formula, space group, theory, Y orbital magnetic moment (spin quantization axis along c) [μ_B], Fe orbital magnetic moment (spin quantization axis along c) [μ_B], orbital moment of Y for a-axis magnetisation [μ_B], orbital moment of Fe for a-axis magnetisation [μ_B]
Y2FeCo3, P63/mmc, r2SCAN + SOC, -0.014, 0.048, -0.013, 0.060